Computed values

Q: What does transition-state theory on optB88-vdW//r²SCAN+rVV10 (no better than guessing on published processes) give for the initial uptake of bis(cyclopentadienyl)ruthenium after the inhibitor pyridine (100 Pa; a layer with a one-molecule gap in each cell wherever it stays) on bare Cu(111) vs. methylated a-SiO2 as a SiOCH model (2.8 nm⁻² Si-CH3, 1.4 nm⁻² OH) (precursor at 10 Pa) (remark: r2SCAN+rVV10 missed its lab check on sticking probabilities; first steps on ideal surfaces, not a film's selectivity; one patch of a glass that a learned potential made; the slab may have a lower form; this approach missed its lab check on selectivity; uptake on Cu(111) is rough; uptake on SiOCH may be too low)?
A: The log10 of the uptake rate ratio of Cu(111) to SiOCH at 150 °C is 11.2, the log10 of the uptake rate ratio of Cu(111) to SiOCH at 250 °C is 8.3 and the log10 of the uptake rate ratio of Cu(111) to SiOCH at 350 °C is 6.5.